Simulation summary

- TiFe₄Zn [F4̄3m], +1.6% equibiaxial strain in (110): PBEsol (remark: doubtful) ρ_calc 7.666 g/cm3, mean nearest-neighbour distance 2.448 angstrom, min. Fe–1NN distance 2.290 angstrom, maximum distance from Fe to its first-shell neighbors 2.384 angstrom, strain perpendicular to the (110) plane -1.104 %
- LaPtGe2 [Cmcm]: vdW-DF-cx calculated band gap 0.00 eV
- Li₂PbSnS₂Se₂ [P4̄2m], P2 ordering, 67% unlike pairs: PET-OMat-S (machine-learned potential) highest zone-center phonon frequency of the computed cell 365.5 1/cm, energy per atom referenced to the C2 atomic arrangement 8.689 meV per atom
- LiTiPtGa [F4̄3m], lattice fixed to that of LiZrPtGa: TASK calculated band gap 1.33 eV
- MoCl₆ [P3̄1m]: rev-vdW-DF2 average volume per atom 24.4 Å^3/atom
- AlB2-type NbB2 [P6/mmm]: PBEsol bulk elastic modulus 303 GPa
- Zr₃Ir₂RhGa₃ [P6̄2m]: PBEsol calculated band gap 0.00 eV
- In₅Ga₃As₈ [Pmm2], Pmm2 ordering, 38% unlike pairs: r2SCAN calculated direct gap Eg,dir 0.194 eV
- LiNbPtZn [F4̄3m]: HSE12s conduction-band effective mass 0.25 m_0
- Ti₄InCN₂ [P6̄m2]: MACE-MPA-0 (machine-learned potential) lowest optical-branch frequency at the BZ center (negative for an imaginary mode) 79.89 1/cm
- SrNiH6 [R-3m]: r2SCAN calculated direct gap Eg,dir 2.931 eV
- WRu [Pmma]: PBEsol N(E) within ~0.2 eV of EF 1.037 states/eV per atom, Fermi-surface average of vF 3.849 10⁵ m/s, Hill shear modulus 102.4 GPa, Hill Young's modulus EH 278.2 GPa, VRH Poisson's ratio 0.358, longitudinal acoustic velocity (polycrystalline average) 5.334 km s⁻¹